Formula & Space group & System & Method & Remark & Result & experiment \\
\hline
copper & - & - & PBE & - & density of states within about 0.4 eV of the Fermi level 0.334 states/eV per atom; Drude plasma energy (mean over directions) 8.928 eV; resistivity times mean free path, ρλ (mean over directions) 6.764 10⁻¹⁶ Ω m² & plasma energy = 9.3 eV (optical constants) \\
Ti$_{2}$ZrSSe$_{5}$ & P3m1 & Bi on the Se site (site 3 of 5), 20% Bi & LDA & - & density of states within about 0.4 eV of the Fermi level 0.387 states/eV per atom & - \\
CaAg & Cmcm & Ga on the Ag site, 1 in 12 & r2SCAN & - & density of states within about 0.4 eV of the Fermi level 0.560 states/eV per atom & - \\
TiGeSi & Fdd2 & Zr substituting for Ti, 25% Zr & r²SCAN+D3(BJ) & - & density of states within about 0.4 eV of the Fermi level 0.322 states/eV per atom & - \\
CoRuAl$_{2}$ & Fm$\bar{3}$m & neutral Ru vacancy defect, 32-atom cell & MS2 & doubtful & density of states within about 0.4 eV of the Fermi level 0.390 states/eV per atom & - \\
Hf$_{4}$CN$_{3}$ & Cmmm & neutral Hf vacancy defect (next to 1 C and 5 N), 32-atom cell & r2SCAN & - & density of states within about 0.4 eV of the Fermi level 0.205 states/eV per atom & - \\
pyrite-type rhodium diselenide & - & Sb on the Se site, 12.5% Sb & LDA & - & density of states within about 0.4 eV of the Fermi level 0.550 states/eV per atom & - \\
cubic tin monophosphide & - & Bi on the Sn site, 1 in 16 & AM05 & - & density of states within about 0.4 eV of the Fermi level 0.334 states/eV per atom & - \\
Pt3SiGe & Cmcm & - & PBEsol & - & density of states within about 0.4 eV of the Fermi level 0.388 states/eV per atom & - \\
ThNi2B2C & I4/mmm & Fe substituting for Ni, 1 in 10 & PBEsol & - & density of states within about 0.4 eV of the Fermi level 0.495 states/eV per atom & - \\
WTi$_{3}$Si$_{2}$Ge$_{2}$ & Pm & Zn on the Si site (next to 6 Si, 5 Ti and 1 W), 1 in 8 & r²SCAN+SOC & - & density of states within about 0.4 eV of the Fermi level 0.572 states/eV per atom & - \\
WMo4 & C2/m & Ta substituting for Mo (next to 6 Mo and 2 W), 12.5% Ta & PBE & - & density of states within about 0.4 eV of the Fermi level 0.541 states/eV per atom & - \\
HfZr3N4 & Pmmm & O substituting for N (site 3 of 3), 1 in 16 & AM05 & - & density of states within about 0.4 eV of the Fermi level 0.312 states/eV per atom & - \\
Co3Ir & Pm-3m & - & PBE & - & density of states within about 0.4 eV of the Fermi level 1.379 states/eV per atom; spin polarisation near the Fermi level -21.36 %; largest spin moment on one atom 1.460 μB & - \\
delta-AuSn & P63/mmc & - & PBEsol & - & density of states within about 0.4 eV of the Fermi level 0.343 states/eV per atom & - \\
Pt$_{3}$Se$_{2}$Te$_{4}$ & Cm & - & PBE & - & density of states within about 0.4 eV of the Fermi level 0.339 states/eV per atom & - \\
Cu$_{2}$NF & P$\bar{4}$m2 & neutral N vacancy defect, 32-atom cell & PBE & - & density of states within about 0.4 eV of the Fermi level 0.380 states/eV per atom & - \\
HfTiC2 & P4/mmm & Mn substituting for Ti, 12.5% Mn & PBEsol & - & density of states within about 0.4 eV of the Fermi level 0.177 states/eV per atom; spin polarisation near the Fermi level 2.71 %; net spin moment of the cell 2.703 μB; largest spin moment on one atom 2.392 μB & - \\
orthorhombic platinum silicide & Pnma & - & r2SCAN & - & density of states within about 0.4 eV of the Fermi level 0.245 states/eV per atom & - \\
ordered Ta$_{0.5}$Nb$_{0.5}$Cr$_{2}$ & F$\bar{4}$3m & Zr on the Ta site, 1 in 4 & vdW-DF-C09 & - & density of states within about 0.4 eV of the Fermi level 1.013 states/eV per atom & - \\
FeCo2Ni2Pd3 & Pm & - & PBEsol & - & density of states within about 0.4 eV of the Fermi level 1.121 states/eV per atom; spin polarisation near the Fermi level -60.47 %; largest spin moment on one atom 2.871 μB; energy of mixing from FeCo2Ni5 and FeCo2Pd5 in the Pm structure 27.31 meV/atom & - \\
CuZn & R-3m & In substituting for Zn, 1 in 16 & PBEsol+D3(BJ) & - & density of states within about 0.4 eV of the Fermi level 0.263 states/eV per atom & - \\
Pd$_{3}$Pt$_{3}$Si$_{2}$Ge & Pm & - & PBEsol & - & density of states within about 0.4 eV of the Fermi level 0.202 states/eV per atom; energy of mixing from PdPtGe and PdPtSi in the P1 structure -10.79 meV/atom & - \\
ScZrCo$_{4}$ & F$\bar{4}$3m & neutral Co vacancy defect, 24-atom cell & LDA & - & density of states within about 0.4 eV of the Fermi level 1.232 states/eV per atom & - \\
SiC & Cm & neutral Si vacancy (site 5 of 5), 30-atom cell & GFN1-xTB (tight binding) & - & density of states within about 0.4 eV of the Fermi level 0.076 states/eV per atom & - \\
IrNi$_{2}$Pt$_{2}$Al$_{5}$ & Cm & - & WC & - & density of states within about 0.4 eV of the Fermi level 0.361 states/eV per atom & - \\
InBP$_{2}$ & R3m & - & PBEsol & - & density of states within about 0.4 eV of the Fermi level 0.096 states/eV per atom & - \\
NbSi4C5 & Cm & - & GFN1-xTB (tight binding) & - & density of states within about 0.4 eV of the Fermi level 0.361 states/eV per atom & - \\
CoPt$_{2}$NiAl$_{4}$ & Amm2 & Cu on the Pt site (site 2 of 2), under +1.5% of biaxial strain in the (001) plane (on the ordered crystal's own axes), 25% Cu & PBEsol & - & density of states within about 0.4 eV of the Fermi level 0.453 states/eV per atom; spin polarisation near the Fermi level -2.67 %; net spin moment of the cell 0.595 μB; largest spin moment on one atom 0.267 μB & - \\
PbCdTe2 & R-3m & neutral Pb-on-Te antisite, 28-atom cell & r2SCAN & - & density of states within about 0.4 eV of the Fermi level 0.167 states/eV per atom & - \\
Au$_{3}$Ag$_{3}$Sn$_{2}$ & P$\bar{6}$m2 & - & PBEsol & doubtful & density of states within about 0.4 eV of the Fermi level 0.313 states/eV per atom & - \\
ordered PtTe$_{0.5}$Se$_{1.5}$ & P2/m & - & PBE+D3(BJ) & - & density of states within about 0.4 eV of the Fermi level 0.293 states/eV per atom & - \\